Computed values

ZrVI6 (#162) | PET-OMat-S+D3(BJ) (machine-learned potential) (remark: not the ground state) | heat of formation -1.07 eV atom⁻¹
CaScRh2 (#123) | PBEsol | mean atomic volume 17.6 A^3/atom
KRbLaYTe4 (#10), -1.6% biaxial strain in the (001) plane | r2SCAN | lowest optical phonon frequency at Γ (imaginary shown as negative) 47.85 cm-1
MgLiCuZn (#216) | PET-MAD-S 1.6 (machine-learned potential) | mean atomic volume 15.0 A^3/atom
TiPtAuCu (#119) | r2SCAN | lowest optical phonon frequency at Γ (imaginary shown as negative) 85.22 cm-1
In2B3P4As (#160) | PET-OMat-S (machine-learned potential) | mean atomic volume 16.7 A^3/atom
ZnInGaTe2S2 (#1) | PBEsol | mean atomic volume 26.3 A^3/atom
Mn4CP (I422), on the lattice of Mn4BC | PBEsol | average DOS within approximately ±0.2 eV of the Fermi level 1.183 states/eV per atom | electron spin polarization in an energy window around E_F 3.83 % | maximum spin magnetic moment on a single atom 0.196 μ_B